Computed values

Formula  Symmetry  Case  Functional  Remark  Result  experiment
K2CoSe2  Ibam  at 300 K  r2SCAN+rVV10  -  frequency at 50% cumulative lattice thermal conductivity for 100 nm grains 40 cm^-1; frequency at 90% cumulative lattice thermal conductivity for 100 nm grains 96 cm^-1  -
Y6MnSn2S14 (yttrium manganese tin sulfide)  P3  absolute temperature 300 K  r2SCAN  -  phonon frequency below which 50% of the heat is carried 38 cm^-1; phonon frequency below which 90% of the heat is carried 105 cm^-1  -
CuZn2GaTe4 (copper zinc gallium telluride)  I-42m  positive charge carriers (holes)  HSE06 + spin-orbit coupling  -  Seebeck coefficient α for a doping density of 1e+18/cm³ at room temperature 438 μV K⁻¹; Seebeck coefficient α for a doping density of 1e+19/cm³ at room temperature 247 μV K⁻¹; Seebeck coefficient α for a doping density of 1e+20/cm³ at room temperature 92 μV K⁻¹; Seebeck coefficient α for a doping density of 1e+21/cm³ at room temperature 28 μV K⁻¹  -
CuAu-ordered CuInS2  P-4m2  -  HSE06  -  high-frequency dielectric constant ε∞ 6.77; optical index n 2.60; birefringence magnitude 0.068; below-gap reflectance 0.198; electronic part of the polarisability (αel) 13.3 Å³ per formula unit  CuInS2 (I-42d): electronic permittivity = 6.3 (298 K, from refractive index squared), size of the birefringence = 0.0082 (ne < no); CuInS2 (chalcopyrite, I-42d): refractive index = 2.6
ScAlCO  P63mc  -  r2SCAN  -  rms vibrational amplitude of scandium along a single axis at T = 0 K 0.040 angstrom; rms vibrational amplitude of aluminum along a single axis at T = 0 K 0.043 angstrom; rms vibrational amplitude of carbon along a single axis at T = 0 K 0.051 angstrom; rms vibrational amplitude of oxygen along a single axis at T = 0 K 0.052 angstrom  -
B2 LaMg  -  -  r2SCAN  -  La phonon band center 76 cm^-1; Mg phonon band center 175 cm^-1  -
LiSr2CoN2  P42/mnm  at 300 K  r2SCAN  -  phononic part of the thermal conductivity for heat flow along the crystallographic a axis 10 W/(m K); b-direction phonon thermal conductivity kph 10 W/(m K); phonon thermal conductivity parallel to c 6.6 W/(m K)  -
K2PbP4O12  I-4  positive charge carriers (holes)  HSE06 + spin-orbit coupling  -  Seebeck coefficient α for a doping density of 1e+18/cm³ at room temperature 547 μV K⁻¹; Seebeck coefficient α for a doping density of 1e+19/cm³ at room temperature 350 μV K⁻¹; Seebeck coefficient α for a doping density of 1e+20/cm³ at room temperature 168 μV K⁻¹; Seebeck coefficient α for a doping density of 1e+21/cm³ at room temperature 55 μV K⁻¹  -
C12A7 electride (Ca6Al7O16)  -  absolute temperature 600 K  r2SCAN  metallic, and in good metals electrons carry most of the heat; the lattice part leaves out scattering by electrons, so may be too high  phonon thermal conductivity (κph) 2.6 W/(m K); monoisotopic lattice thermal conductivity 2.6 W/(m K); lattice thermal conductivity of a polycrystal with 100 nm grains 2.1 W/(m K); phonon thermal diffusivity 1.0 mm²/s; isochoric heat capacity per unit volume 2.52 MJ/(m³ K); heat-capacity-weighted anharmonic linewidth (% of frequency) 4.7  -
L11 PtCu  R-3m  -  PBEsol + spin-orbit coupling  -  a-axis resistivity at room temperature 3.5 uOhm cm; electrical resistivity along the c axis at room temperature 6.7 uOhm cm  -
RbNaTiO3 (rubidium sodium titanium oxide)  C2/c  absolute temperature 600 K  r2SCAN  -  median phonon group velocity (heat-carrying modes, κ_max direction) 3.2 km/s; median relaxation time τ of the heat carriers in the direction of maximum thermal conductivity 0.51 ps  -
C7H7CaNO6  C2/c  positive charge carriers (holes)  r2SCAN + spin-orbit coupling  The holes are so heavy that they may hop rather than move in bands, which the calculation assumes  maximum power factor divided by relaxation time at room temperature 7.8 ×10¹⁰ W/(m K² s); maximum power factor divided by relaxation time at 600 K 7.1 ×10¹⁰ W/(m K² s); maximum power factor divided by relaxation time at 900 K 6.6 ×10¹⁰ W/(m K² s)  -